Calculated properties

- monoclinic KNa2TlCl4 (P2/m): r2SCAN+rVV10 calculated E_g 3.90 eV
- CsCe2Br6 (P-31m): r2SCAN+U E_above_hull 27 meV atom⁻¹, mass density 3.57 g/cm³
- monoclinic LiRhI4 (C2/m): r2SCAN+rVV10 volume per atom 29.9 Å³ per atom
- monoclinic K3Na2ReO6 (C2/m): r²SCAN electron effective mass 1.70 m0
- monoclinic Bi2MnCl8 (C2/m): r2SCAN+U+rVV10 E_above_hull 15 meV atom⁻¹, mass density 4.53 g/cm³, ΔE_f with SOC -1.182 eV/atom
- Cd2ZnTeO6 (R3): r2SCAN shifted to the HSE06 gap refractive index at 589 nm (E ⊥ c) 2.09, index of refraction for c-polarized light (589 nm) 2.06
- Na3LiTl4Br8 (R-3m): r2SCAN+rVV10 mean Bader basin volume V_Bader of Na 9.6 Å^3, mean Bader basin volume V_Bader of Li 4.4 Å^3, mean Bader basin volume V_Bader of Tl 31.7 Å^3, mean Bader basin volume V_Bader of Br 39.4 Å^3
- monoclinic Ca2NiCoSi4O12 (C2): r2SCAN+U avg. Bader charge (Ca) 1.64 e, avg. Bader charge (Ni) 1.40 e, avg. Bader charge (Co) 1.46 e, avg. Bader charge (Si) 3.32 e, avg. Bader charge (O) -1.62 e
- NbMoS3 (P21/m): r²SCAN ρλ product along the least favorable axis 288 ×10⁻¹⁶ Ω m²
- tetragonal BaCu4Ga4 (I4/m): r²SCAN size of the Cu NMR quadrupolar coupling C_Q 21.8 MHz, highest Cu NQR frequency 10.9 MHz, electric field gradient V_zz at Ga -4.25 ×10²¹ V/m², Ga quadrupolar asymmetry parameter η_Q 0.37, size of the Ga NMR quadrupolar coupling C_Q 17.6 MHz, highest Ga NQR frequency 8.98 MHz
- CaRh3Ge2 (P6/mmm): r²SCAN reflectance at 450 nm 48 %, reflectance at 550 nm 65 %, reflectance at 633 nm 66 %, reflectance at 650 nm 65 %
- orthorhombic Y6IrCu2 (Immm): r²SCAN volume per atom 24.5 Å³ per atom